Within rev-vdW-DF2, SiI4 adsorbate on a clean TiSi2(001) substrate (C54 phase) (not dissociated, surface concentration 0.64E14 cm-2) (remark: may include a relaxation of the slab itself; partly dissociated, with a bond stretched by over 18%; the thin slab distorts; the surface is metastable, as it has a lower form; at best metastable, as a reacted form is lower in r2SCAN+rVV10; a bond of the surface opens) is found to have a shortest bond from adsorbate I to surface Ti of 2.76 Å.
Within r²SCAN, an O atom (bonded to 1 In and 3 Zn; 3.40 Å from the defect) at an O vacancy (charge +2; the missing O was bonded to 2 Ga and 2 Zn; nearest metals Zn at 2.4 Å, Ga at 2.4 Å, Zn at 2.5 Å, Ga at 3.0 Å and Zn at 3.1 Å) in amorphous In-Ga-Zn oxide (In:Ga:Zn = 1:3:6) (remark: not checked against measurements; a learned potential made the glass; without the cell's charged background, about 0.2 eV higher per unit of positive charge; with the core hole its sign may differ) is found to have an initial-state O 1s core-level shift (CLS) from the mean O binding energy in the defect-free film of -0.37 eV and an O 1s BE shift (initial state only, same atom, defective minus pristine) of -0.15 eV.
Within r²SCAN, off-center Cl on Ru's site in RuSi in Pm-3m is found to have a ΔV_rel, 216-site supercell of 8.8 Å³, a distance from the point-defect atom to the closest ruthenium atom of 2.32 Å, a displacement of the Cl defect atom from its site center of 0.78 Å and a Bader charge of the Cl defect atom of -1.02 e.
Within CCSD(T)//ωB97X-D3(BJ), ZrF4 + HCOOH → Zr(HCOO)F3 + HF (gas-phase protonolysis) (remark: the same calculation in ωB97M-V missed its lab check on activation energies; the saddle lies below the separated products; its basis overbinds saddles with such heavy atoms, so the barrier is probably too low) is found to have an enthalpy barrier at 298 K with respect to the free reactants on the singlet potential energy surface of -18.9 kJ mol⁻¹.
An O atom (bonded to 2 In and 2 Zn; 2.68 Å from the defect) at interstitial H (charge -1; as H on metal; nearest metals Zn at 1.6 Å, Zn at 1.8 Å, In at 2.2 Å, Zn at 2.6 Å and Zn at 3.4 Å) in non-crystalline In-Zn oxide of metal composition In:Zn = 1:3 was studied in r²SCAN (remark: such values missed their lab check; a learned potential made the glass; usually not the lowest form at this charge; includes a lasting rearrangement of the glass), where its NQCC C_Q for ¹⁷O equals 2.70 MHz and its quadrupolar asymmetry parameter η_Q equals 0.57.
gaseous ZnBrI (name: bromoiodozinc) was studied in ωB97M-V//ωB97X-D3(BJ) (remark: not checked against measurements; probably a little low, as the bonds to iodine come out too short), where its vertical electron affinity EA_v equals 0.34 eV and its negative-ion vertical detachment energy equals 2.35 eV.
Tricarbonyl(trimethylenemethane)ruthenium adsorbed on a full inhibitor layer of butylphosphonic acid (bound by BuPO3H2 + OH* → PC4H10O3* + H2O; 5.4 per nm²) on amorphous Al2O3 with 7.2 OH per nm² (1.11 nm² cell, gas at 10 Pa) was studied in transition-state theory on HSE06-D3(BJ)//r2SCAN+rVV10 (remark: not checked against measurements; one patch of a glass that a learned potential made; the reference layer relaxed to a lower form; the slab has a lower form; with estimated vibrations), where its log10(equilibrium coverage) of the molecularly adsorbed species at 250 °C, as a fraction of sites and with reactions neglected equals -9.3.
A surface O atom (bonded to H and Zn, and to Zn of the adsorbate; 0.6 Å above the adsorbate-free surface's top heavy atom) beside the adsorbed product of the step O-ZnEt* + O3 → O-Zn(OOOEt)* (earlier: ZnEt2 binds at O-H and loses Et as C2H6) on hydroxylated wurtzite ZnO(0001) surface with 5.6 OH per nm² in bridge sites (adsorption density 0.92 nm⁻²) was studied in PBEsol ΔSCF on r2SCAN+rVV10 geometries (remark: its lab check passed, but had no case like this; the slab has an unscreened polarization field; the slab's own field lowers the top's lines by roughly 0.2 eV against the substrate's; the product may have lower forms), where its oxygen 1s ionisation energy referred to the adsorbate-free surface's vacuum level after calibration against a single measured line equals 534.95 eV and its O 1s core-level shift with respect to the substrate line equals 1.43 eV.